formula & space group & observed & theory & remark & formation energy [eV/atom] \\
\hline
WTi2ZrC4 & R3m & - & HSE & doubtful: it includes the strain energy of another functional's geometry & -0.7 \\
CuAl2-type In$_{2}$Ag & - & - & mBEEF & - & -0.1 \\
Zn$_{3}$PbS$_{2}$Se$_{2}$ & Cmm2, no. 35 & - & HSE & - & -0.7 \\
Zr$_{2}$HfSiC$_{4}$ & P3m1, no. 156 & - & LAK & doubtful: it includes the strain energy of another functional's geometry & -0.2 \\
GaTl$_{2}$NaF$_{6}$ & P-3m1, no. 164 & - & GGA-PBEsol & - & -2.3 \\
YAsO2S & P3m1 & - & GGA-PBEsol & - & -1.9 \\
Sr$_{2}$GeSe$_{3}$ & P-3m1, no. 164 & - & MS0 & - & -1.5 \\
AgSbSe3 & Cmcm & - & MACE-MPA-0 (machine-learned potential) & - & -0.1 \\
InZnAgTi & P4mm, no. 99 & - & GGA-PBEsol & - & -0.1 \\
MoTi$_{4}$Nb & P3m1, no. 156 & - & PET-OMat-S (machine-learned potential) & - & 0.0 \\
Pt4Pd6LiAu & I4/mmm & - & AM05 & doubtful: it includes the strain energy of another functional's geometry & -0.1 \\
PbSi$_{2}$Ge$_{3}$ & P3m1, no. 156 & - & LAK & - & 0.2 \\
AgAu & Pmma, no. 51 & Ag0.5Au0.5 (alloy, Fm-3m): formation enthalpy -0.95 kcal/mol, or -0.0412 eV/atom (solid solution) & r²SCAN & - & -0.1 \\
AlV$_{2}$O & P6$_{3}$/mmc, no. 194 & - & r²SCAN & - & -1.2 \\
Hf2Nb2N3 & I4/mmm & - & optPBE-vdW & doubtful: it includes the strain energy of another functional's geometry & -1.4 \\
Li$_{2}$NaSb & R3m, no. 160 & - & GGA-PBEsol & - & -0.5 \\
InAuTe$_{4}$ & C2/m, no. 12 & - & SevenNet-0 (machine-learned potential) & - & -0.2 \\
Ti2CN & P3m1 & - & HSE & - & -1.5 \\
Al$_{3}$Co$_{2}$Ni & P4/mmm, no. 123 & - & PET-OMat-S (machine-learned potential) & - & -0.6 \\
CuAgLa$_{2}$Si$_{2}$ & P-6m2, no. 187 & - & WC & - & -0.6 \\
Na$_{4}$OCl$_{2}$ & I4/mmm, no. 139 & - & SevenNet-l3i5 (machine-learned potential) & - & -1.6 \\
CuNiAl & P4mm, no. 99 & - & vdW-DF-cx & doubtful: it includes the strain energy of another functional's geometry & -0.2 \\
Pb$_{2}$Si$_{3}$C$_{3}$ & Pm, no. 6 & - & GGA-PBEsol & - & 0.3 \\
V$_{5}$TaC$_{3}$ & R3, no. 146 & - & HSE & doubtful: it includes the strain energy of another functional's geometry & -0.6 \\